DFT results

Sc5TiW2Zn4 in I4mm, no. 107 by r²SCAN (remark: doubtful: the cell and its end members may not have kept one structure) → energy of mixing from Ti3WZn2 and Sc3WZn2 in the P4/mmm structure -17.15 meV/atom